Simulation summary

crystal, space group, case, theory, result
Co₂Ir₃Zn₃, "P-6m2, no. 187", -, r²SCAN, bulk modulus 214 GPa
PbCdTeO₆, "P312, no. 149", neutral oxygen-site vacancy (VO), r2SCANh, change of the net moment by a vacancy 0.00 μB
SrCaMgGeSiO₇, "P2₁, no. 4", -, r2SCAN+rVV10, bulk modulus 92 GPa
Ca₂Mo₃O₈, "P-1, no. 2", -, r2SCAN+U, shear modulus 48 GPa; Young's modulus 129 GPa